DFT results

[TASK on r²SCAN geometries] Mo-doped ZnO (P63mc, 2.08% of Zn sites substituted, 8.8×10²⁰ cm⁻³), periodic array of neutral dopants, at the undoped r2SCAN lattice, no spin-orbit coupling (remark: not checked against measurements): mean energy of the lowest majority-spin Mo d level in the conduction band (above the valence band edge) = 3.44 eV, bottom of the lowest majority-spin Mo d level in the conduction band (above the valence band edge) = 3.25 eV, top of the lowest majority-spin Mo d level in the conduction band (above the valence band edge) = 3.48 eV, occupancy f of the lowest Mo-d level in the CB (majority spin) = 10 %, share on Mo of the lowest majority-spin Mo d level in the conduction band = 63 %